Simulation summary

- freestanding (001)-oriented antipolar Pbca HfO$_{2}$ thin film with a thickness of 6 cation layers, indexed on a 10.0 × 5.2 × 5.0 Å cell, bare, doped with 2 N for O and 1 O vacancy per 52 Å² cell, dopants in the outermost cation layer: one-shot HSE06 on r²SCAN+rVV10 orbitals and geometries (remark: the same calculation in r2SCAN+rVV10 missed its lab check; includes a rearrangement of a face with the dopants in the middle) segregation energy relative to the middle of the film (negative if favorable) -1.085 eV per N